Computed values

## Ba11Sb3Te5F21 (P3m1)
r2SCAN with spin-orbit coupling results
r2SCAN spin splitting at the valence band maximum: 142 meV
conduction-band-edge spin splitting calculated with r²SCAN: 3 meV
Rashba parameter at the conduction band minimum (r2SCAN): 0.33 eV Å
uniaxial spin fraction at the CB edge (r2SCAN): 50 %
overall single-axis fraction of the CBM spin texture (r2SCAN): 50 %

## As1 I2 In3 Te2 (P3m1, #156)
r2SCAN+rVV10 results
volume: 36 Å³/atom

## Cd3 Pd2 Pt1 Ra3 (P-62m, #189)
PBEsol results
logarithmic average phonon frequency ω_log: 6.3 meV
twice the first moment of the Eliashberg function α²F(ω): 17 meV²

## Ca4 Mg1 N6 Si2 (Fddd, #70)
r2SCAN results
volume: 13 Å³/atom